Simulation summary

RPBE gives TaN (tantalum nitride) in P-6m2 (WC-type structure, in shear on (11-20) along [0001], other stresses relaxed) (remark: not checked against measurements; in r2SCAN an instability sets in before the peak) an engineering shear strain at peak shear stress of 23.2 %. r²SCAN gives ZnSe (zinc selenide) in F-43m (in shear on (111) along [1-10], other stresses relaxed) (remark: not checked against measurements) an engineering shear strain at peak shear stress of 38.5 %. GGA-PBEsol gives BeO (beryllium oxide) in P63mc (wurtzite structure, in shear on (0001) along [2-1-10], other stresses relaxed) (remark: not checked against measurements) an engineering shear strain at peak shear stress of 31.5 %. RPBE predicts that ZrC (zirconium carbide) in Fm-3m (in shear on (111) along [11-2], other stresses relaxed) (remark: not checked against measurements; in r2SCAN an instability sets in before the peak) has an engineering shear strain at peak shear stress of 42 %. r²SCAN gives NiAl3 (nickel trialuminide) in Pnma (cementite-type structure, axes c < a < b, in shear on (010) along [100], other stresses relaxed) (remark: not checked against measurements) an engineering shear strain at peak shear stress of 21 %. GGA-PBEsol predicts that Co (cobalt) in Fm-3m (in shear on (111) along [1-10], other stresses relaxed) (remark: not checked against measurements) has an engineering shear strain at peak shear stress of 14 %. GGA-PBEsol predicts that GeTe in R3m (polar rhombohedral structure, in shear on (10-11) along [-12-10], other stresses relaxed) (remark: not checked against measurements; the functionals may not fail in the same way; the crystal gives way abruptly) has an engineering shear strain at peak shear stress of 3.5 %. RPBE predicts that CeO2 (ceria) in Fm-3m (fluorite-type structure, in shear on (001) along [100], other stresses relaxed) (remark: not checked against measurements; in r2SCAN an instability sets in before the peak) has an engineering shear strain at peak shear stress of 38.5 %. r²SCAN predicts that HfSi2 in Cmcm (C49 structure, axes c < a < b, in shear on (010) along [100], other stresses relaxed) (remark: not checked against measurements) has an engineering shear strain at peak shear stress of 21 %. RPBE gives CuAl2 (copper dialuminide) in I4/mcm (C16 structure, in shear on (110) along [001], other stresses relaxed) (remark: not checked against measurements; in r2SCAN an instability sets in before the peak) an engineering shear strain at peak shear stress of 33.8 %. r²SCAN predicts that BN (boron nitride) in P63mc (wurtzite structure, in shear on (10-10) along [-12-10], other stresses relaxed) (remark: not checked against measurements) has an engineering shear strain at peak shear stress of 22.8 %. GGA-PBEsol predicts that NiAl in Pm-3m (in shear on (112) along [11-1], other stresses relaxed) (remark: not checked against measurements; in r2SCAN an instability sets in before the peak) has an engineering shear strain at peak shear stress of 28 %.